Computed values

ZrIrCoAl in F-43m, -1.2% biaxial strain in the (001) plane / WC / net moment 0.24 μB/atom
BaSr4Ca in P4/mmm / PBEsol / volume 50.7 Å³/atom
NbVMo2 in P4/mmm, no. 123 / PET-OMAD-S (machine-learned potential) / energy of formation -0.07 eV/atom
B1 magnesium selenide, +3.6% uniaxial strain along [001], other dimensions held / LDA / calculated smallest direct gap 2.257 eV; vs experiment: unstrained MgSe (zinc blende, F-43m): band gap = 4.05 eV (300 K)
MgGaAl in I4mm, no. 107 / SCAN / energy of formation -0.05 eV/atom
CsZnTlF4 in I4mm, no. 107, +2% uniaxial strain along [001] / optB88-vdW / volume 18.5 Å³/atom
diamond (carbon), +1.5% shear strain between [110] and [001] / DD-r²SCANH / calculated band gap 5.51 eV; vs experiment: unstrained C (diamond II, Fd-3m): band gap = 5.47 eV
TiNbGaC in P-3m1 / LDA / density of states within about 0.2 eV of the Fermi level 0.320 states/eV per atom
sulfur dioxide in P212121, no. 19, +4.5% shear strain between [001] and [010] / HSE06+D3 / calculated smallest direct gap 4.771 eV / energy relative to the unstrained cell 0.753 meV/atom / shear stress 0.299 GPa
BaSiTeO6 in P-6c2 / r²SCAN / static permittivity 8.8
coesite (SiO2) in C2/c, +0.5% biaxial strain in the (010) plane / HSE06 / calculated band gap 7.59 eV; vs experiment: unstrained SiO2 (amorphous, fused silica): band gap = 8.9 eV
ZrOHI in R-3m, no. 166, on the lattice of ThOHI / HSE06+D3(BJ) / lowest optical phonon at the zone centre (negative if imaginary) -110.9 cm⁻¹
ZrNi2Zn3 in P6/mmm, no. 191 / r²SCAN / phonon-limited resistivity at 300 K 31.1 μΩ cm
InMoO4F in C2/m, no. 12, at 1.5 GPa / DD-RSH-CAM / calculated band gap 7.61 eV
TiIrCu2 in P4/mmm, no. 123 / PET-OMat-S (machine-learned potential) / bulk modulus 180 GPa
RbInSe in P21/m, no. 11 / PET-MAD-S 1.6 (machine-learned potential) / volume 33.7 Å³/atom